We ran DFT (PBEsol) on an Y$_{La}$ center in LaAuSi [P$\bar{6}$m2, #187] (substitution level 1/8) and found that its substitution energy E$_{sub}$ is 0.06 eV.

When the (001) surface of Na3BrI2 [Immm] (13.3 Å film) is calculated with HSE06 hybrid DFT, the computed min. direct gap is 4.131 eV.

We ran r2SCAN meta-GGA on a Sn$_{Co}$ center in Co$_2$FeAl [Fm$\bar{3}$m, #225] (substitution level 1/16) and found that its a is 5.735 angstrom, its ⟨d$_{NN}$⟩ (dopant site, 8-fold coordination) is 2.620 angstrom and its ΔV/V (per-atom volumes) is 4.105 %.

When a Mo$_{Ge}$ center in Zr$_3$GeO$_8$ [I$\bar{4}$2m, #121] (substitution level 1/4) is calculated with HISS (remark: doubtful), the computed largest eigenvalue gap in the neighborhood of the Fermi level is 4.282 eV.

When Ga$_2$SeS [R3m, #160] is calculated with DFT-LDA, the orientationally averaged effective hole mass (harmonic average) is 0.272 m_e.

When PdAu$_3$ [P6$_3$/mmc, #194] is calculated with r2SCAN meta-GGA, the V/N is 16.9 Å³/atom.

We ran PET-MAD-S 1.6 (machine-learned potential) on Ti3MoPt [Cmcm] and found that its arithmetic mean of the Voigt and Reuss shear moduli is 68.62 GPa, its modulus of elasticity (Hill average) is 178.9 GPa, its ν (Hill average) is 0.303, its polycrystalline longitudinal elastic wave velocity v$_l$ is 5.160 km/s, its transverse acoustic velocity v$_T$ in polycrystalline form is 2.742 km/s and its Debye temperature (elastic) is 363.4 K.

We ran EAM (force field) on Co2Pd3Ni2 [R3m] and found that its V/N is 12.9 Å³/atom.

When Cd substituting for Ag in YAgS2 [P2/m] (1 in 8) is calculated with DFT (PBEsol), the substitution energy E$_{sub}$ is 0.61 eV.

When a neutral Lu vacancy in CaLu2O4 [Fd-3m] (28-atom cell, from the pure elements) is calculated with DFT (PBEsol), the formation energy is 12.86 eV.

When an Au$_{Ag}$ center in Mg$_5$RhAg [P4/mmm, #123] (substitution level 1/4) is calculated with DFT (PBEsol), the N(E) within ~0.4 eV of E$_F$ is 0.409 states/eV per atom.

When Ti$_8$Nb [I4/mmm, #139] is calculated with r2SCAN meta-GGA, the V/N is 17.4 Å³/atom.

When Pb substituting for In in La3RhIn3Si2 [P31m] (1 in 9) is calculated with r2SCAN meta-GGA, the substitution energy E$_{sub}$ is 0.58 eV.

When Mo$_2$WMn$_6$Si$_3$ [C2/m, #12] is calculated with HSE06 hybrid DFT, the V/N is 11.7 Å³/atom.

When Sc$_2$CuSe [Cmcm, #63] is calculated with HISS, the N(E) within ~0.2 eV of E$_F$ is 0.386 states/eV per atom.

We ran HSE06 hybrid DFT on Ge$_2$SeO$_3$ [P2$_1$, #4] and found that its average distance between O and its 2 nearest neighbours is 1.750 angstrom and its average distance between Se and its 2 nearest neighbours is 2.330 angstrom.

When a Vac$_{P}^{0}$ center (site 1 of 3) in Ca$_2$Cu$_6$P$_5$ [I4/mmm, #139] (26-site supercell) is calculated with r2SCAN meta-GGA, the mean outward displacement of first-shell atoms from the defect site is 0.048 angstrom and the maximum host-atom displacement is 0.160 angstrom.

When the double perovskite Sr$_2$LuBiO$_6$(010) surface (8.9 Å thick film) is calculated with r2SCAN meta-GGA, the computed min. direct gap is 1.114 eV.

We ran rVV10 on the CrZrTaC$_3$(010) surface [Imm2, #44] (8.9 Å thick film) (remark: doubtful: it includes the strain energy of another functional's geometry) and found that its surface energy γ is 1.59 J m⁻².

We ran HSE06 hybrid DFT on Zr substituting for Ca in CaRhAl5 [P4/mmm] (1 in 4) and found that its N(E) within ~0.4 eV of E$_F$ is 0.245 states/eV per atom.

When the Pd$_6$Ag$_5$Bi(010) surface [Cmmm, #65] (12.5 Å thick film) is calculated with DFT (PBEsol), the surface energy γ is 1.42 J m⁻².

We ran r²SCAN+SOC on a Vac$_{F}^{0}$ center (site 2 of 2) in Fr$_2$KCdF$_6$ [I4/m, #87] (30-site supercell) (remark: doubtful: a label or description may not fit the structure that was computed) and found that its N(E) within ~0.4 eV of E$_F$ is 0.569 states/eV per atom.

We ran r2SCAN meta-GGA on La4Sn3PbO4 [I4mm] and found that its V/N is 23.7 Å³/atom.

When a Rh$_{Ti}^{0}$ center in TiRh$_7$ [Fm$\bar{3}$m, #225] (titanium-rich, 32 atoms/cell) is calculated with DFT (PBEsol) (remark: doubtful), the formation energy is 3.26 eV.

We ran PET-OMat-S (machine-learned potential) on Cu$_3$Al$_2$Te$_6$ [R3, #146] and found that its bulk modulus B$_0$ is 32 GPa.

When a P$_{O}$ center (site 4 of 4) in CaGe$_2$O$_5$ [Pbam, #55] (substitution level 1/20) is calculated with HSE06 hybrid DFT, the a is 7.476 angstrom, the cell parameter along the b axis is 8.416 angstrom, the lattice parameter c is 5.804 angstrom, the ⟨d$_{NN}$⟩ (dopant site, 2-fold coordination) is 2.224 angstrom and the ΔV/V (per-atom volumes) is 5.105 %.

When WMo$_2$S$_4$Te$_2$ [Cm, #8] is calculated with PET-OMat-S+D3(BJ) (machine-learned potential), the heat of formation is -0.74 eV/atom.

We ran r²SCAN+SOC on the RbNaZnS$_2$(001) surface [C2/c, #15] (10.6 Å thick film) (remark: doubtful: it includes the strain energy of another functional's geometry) and found that its surface energy γ is 0.33 J m⁻².

We ran mBEEF on NbRhAu [I4mm, #107] (remark: doubtful: it includes the strain energy of another functional's geometry) and found that its heat of formation is -0.41 eV/atom.

We ran r2SCAN meta-GGA on the (10-10) surface of In3SbTe2 [P-3m1] (7.5 Å film) and found that its E$_{vac}$ − E$_{VBM}$ is 4.43 eV.

We ran r2SCAN meta-GGA on TiWMoAl [F$\bar{4}$3m, #216] and found that its N(E) within ~0.4 eV of E$_F$ is 0.860 states/eV per atom.

We ran DFT (PBEsol) on GaSn$_7$Si$_6$Ge$_{10}$ [P1, #1] (intermediate pair configuration) (remark: doubtful) and found that its N(E) within ~0.4 eV of E$_F$ is 0.126 states/eV per atom and its energy of the pair relative to the two isolated defects is 0.133 eV.